Simulation summary

| Formula | Space group | Case | Theory | Remark | Result |
|---|---|---|---|---|---|
| Dy2O3 | Ia-3 | Cu on Dy's site, on the 8a site with 6 O neighbours at a mean 2.28 Å | r²SCAN with HSE06 band edges | less sure for a partly filled d or f shell; the host's gap may be too narrow; this method missed its lab check | transition level above valence band (+1/0) 0.92 eV; transition level below conduction band (+1/0) 4.54 eV; transition level above valence band (0/-1) 2.18 eV; transition level below conduction band (0/-1) 3.27 eV; transition level above valence band (-1/-2) 3.27 eV; transition level below conduction band (-1/-2) 2.19 eV |
| transformation of NH₂OH plus Ge(OH)₃(GeH₃) into Ge(OH)₃(ONH₂) plus GeH₄ under aqueous conditions | - | 1 M in pure H2O, no dissociation, no explicit solvent waters | DLPNO-CCSD(T)/CBS//B3LYP-D4 plus ωB97M-V/SMD solvation | checked against only a few measurements | Gibbs energy of reaction at 25 °C 5.8 kJ/mol |
| RuSi | Pm-3m | Mo migration by the vacancy mechanism, on Ru's site, paired with a vacancy of Ru | optB86b-vdW on r²SCAN geometries | the same calculation in r2SCAN missed its lab check; may not be converged with the cell's size; an upper bound | activation energy of diffusion at a fixed vacancy concentration 3.47 eV |
| reaction Ni(dmap)2* + H* → Ni(dmap)* + Hdmap* on Ni/Si-terminated NiSi(111) | - | Hdmap: 1-dimethylamino-2-propanol, dmap: 1-dimethylamino-2-propoxide | rev-vdW-DF2 | this method missed its lab check; the saddle is only one stage's, and another may be higher; the barrier may be far too high, as the path may not begin at the reactant's lowest pose; DFT didn't follow the whole path | activation barrier from the separately adsorbed reactants 3.20 eV |
| AlH(CH₃)₂ on the Al/Co-terminated (110) surface of CoAl at an initial CH₃ coverage of 6.6 nm⁻² | - | A = 0.91 nm² | rev-vdW-DF2 | a rough estimate, and no saddle | energy to press the molecule through the layer, relative to the gas 0.31 eV |
| β-Si₃N₄(0001) covered with NH₂ (6.0 nm⁻²) and NH (6.0 nm⁻²) | - | band of the rock of NH2 bonded to Si (mixed with the bend of CH bonded to two C and Ru; 2 modes per cell) at the reacting site after the step N-H* + RuCp2 → N-Ru(C5H5)* + CpH, simulation cell of 1.5 nm² | PBEsol | such values missed their lab check in r2SCAN+rVV10; the product may have lower forms | harmonic wavenumber (intensity-weighted mean) 892 cm-1 |
| the reaction PF3* → PF2* + F* on Al/Ru-terminated RuAl(110) | - | - | rev-vdW-DF2 | not checked against measurements | reaction energy (each species adsorbed separately) -0.51 eV |
| surface reaction H₂O(ads) → OH(ads) + H(ads) on Cp-covered Mo(321) (2.4 Cp nm⁻²) | - | A = 1.67 nm² | r²SCAN+rVV10//rev-vdW-DF2 | the same calculation in rev-vdW-DF2 missed its lab check on clean surfaces' barriers; the layer rearranges into a lower form than its reference; the layer has a lower arrangement that the search missed | reverse activation barrier from the separately adsorbed products 2.29 eV |